Simulation summary

| compound | space group | case | method | remark | substitutional energy [eV] |
|---|---|---|---|---|---|
| MgSeO | R3 | N substituting for O (site 2 of 2), 1 in 8 | LAK | doubtful: it includes the strain energy of another functional's geometry | 3.98 |
| θ-Al2O3 | C2/m | Cl substituting for O (site 2 of 3), 1 in 18 | LAK | doubtful: it includes the strain energy of another functional's geometry | 8.77 |
| monoclinic S3SeW2 | C2/m, #12 | point defect Cr_W (next to 4 S and 2 Se), site fraction 1/8 | MACE-MPA-0+D3(BJ) (machine-learned potential) | - | 1.13 |
| trigonal Ga2In2SSe3 | P3m1, #156 | point defect Ge_Ga (site 2 of 2), site fraction 1/8 | SevenNet-l3i5+D3(BJ) (machine-learned potential) | - | 0.77 |
| orthorhombic AlAsGaSb | Pmm2, #25 | point defect Pb_Ga, site fraction 1/8 | LAK | doubtful: it includes the strain energy of another functional's geometry | 1.49 |
| trigonal WMoAl10 intermetallic | P312, #149 | point defect Ga_Al (site 2 of 5), site fraction 1/30 | DFT-PBEsol | - | 0.34 |
| rhombohedral GeO6SnZn2 | R3, #146 | point defect F_O (4-fold site), site fraction 1/24 | SevenNet-0 (machine-learned potential) | - | -0.18 |
| tetragonal NiP4Si3 | I-42m, #121 | point defect As_Si (site 2 of 2), site fraction 1/12 | PET-OMat-S (machine-learned potential) | - | 1.31 |
| rhombohedral GeSSb2Te3 | R3m, #160 | point defect Bi_Sb (next to 6 Te), site fraction 1/8 | rev-vdW-DF2 | - | -0.18 |
| Th3In5 | Cmcm | Pb substituting for In (site 2 of 3), 1 in 20 | MACE-MPA-0 (machine-learned potential) | - | 0.23 |
| cubic As3Ga4P | P-43m, #215 | point defect S_P, site fraction 1/4 | DFT-PBE | doubtful: it includes the strain energy of another functional's geometry | 0.40 |
| cubic AsGa4P3 | P-43m, #215 | point defect Sb_As, site fraction 1/4 | DFT-PBEsol | - | 0.78 |
| tetragonal CN3Nb2Ti2 | I4/mmm, #139 | point defect O_N (next to 2 Nb and 4 Ti), site fraction 1/12 | DFT-PBE | doubtful: it includes the strain energy of another functional's geometry | -1.48 |
| monoclinic S7SeSn3Ti | Cm, #8 | point defect Al_Sn (next to 6 S), site fraction 1/6 | SevenNet-l3i5 (machine-learned potential) | - | -1.11 |
| alpha-quartz GeO2 | - | point defect In_Ge, site fraction 1/9 | DFT (LDA) | doubtful: it includes the strain energy of another functional's geometry | 3.08 |
| rhombohedral tin silicide SnSi3 | R3m, #160 | point defect Ga_Sn, site fraction 1/7 | DFT-PBEsol | - | -0.05 |
| triclinic CGe2Si2Sn | P1, #1 | point defect Al_Sn (next to 2 C and 2 Ge), site fraction 1/6 | DFT (LDA) | doubtful: it includes the strain energy of another functional's geometry | -1.17 |
| TaSiAs | P4/nmm | Hf substituting for Ta, 1 in 8 | PET-OMat-S (machine-learned potential) | - | -0.59 |
| trigonal AsGa2Sb | P3m1, #156 | point defect Ge_Sb, site fraction 1/9 | revTPSS | doubtful: it includes the strain energy of another functional's geometry | 0.30 |
| tetragonal platinum indium phosphide Pt5InP | P4/mmm, #123 | point defect Ag_In, site fraction 1/4 | PET-MAD-S 1.6 (machine-learned potential) | - | 1.75 |
| orthorhombic GeSi | Iba2, #45 | point defect Sn_Ge, site fraction 1/16 | PET-MAD-S 1.6 (machine-learned potential) | - | 0.34 |
| wurtzite AlAs | - | point defect P_As, site fraction 1/24 | PET-MAD-S 1.6 (machine-learned potential) | - | -0.21 |
| rhombohedral In2SSe | R3m, #160 | point defect I_S, site fraction 1/7 | PBE+D3(BJ) | - | 1.22 |
| cubic Co | Fm-3m, #225 | point defect Al_Co, site fraction 1/27 | PET-OMat-S (machine-learned potential) | - | -0.92 |